Computed values

Compound, Space group, Case, Method, Average surface formation energy [J/m^2], Mean surface stress (f_xx + f_yy)/2 (tension positive) [N/m]
ZrNi4Ag, F-43m, "(111) surface, ending in Ag over Ni and, on the other side, ending in 3 Ni over Zr", r2SCAN, 2.22, 1.9